| Formula | System | Theory | Remark | C_Q(¹⁷O) [MHz] |
|---|---|---|---|---|
| amorphous form of InGaZnO4 | O atom (bonded to 3 In and 1 Zn; 3.03 Å from the defect) at an O vacancy (charge +2; the missing O was bonded to 1 In, 1 Ga and 2 Zn; nearest metals Zn at 2.2 Å, Zn at 2.4 Å, In at 2.4 Å, Ga at 3.0 Å and In at 3.6 Å) | HSE06 on r2SCAN geometries | such values missed their lab check; a learned potential made the glass; includes a lasting rearrangement of the glass; the sign means little, as η is near 1 | -1.20 |